Compound; Case; Theory; Remark; Reaction energy (to the separated products) [eV]; Desorption energy of the gaseous product [eV]
(110) face of GaAs with no preadsorbed species; "etch step (*As)2(*AsH)GaCl → the surface without it + GaCl(g) (GaCl leaving; once the site has reacted with 1 HCl), supercell cross-section 1.35 nm²"; HSE06-D3(BJ)//r2SCAN+rVV10; not checked against measurements; 3.05; 1.24